Calculated properties

Within DD-PBE0, vacant O site in amorphous InGaZnO₄ (3 K/ps quench) (168-atom cell, configuration 3, Fermi energy at the conduction band edge, ½O₂ reference) (remark: a learned potential made the glass; not checked against measurements) is found to have a formation plus migration energy for long-range diffusion, from the lowest-energy site, charge state +2 of 4.35 eV.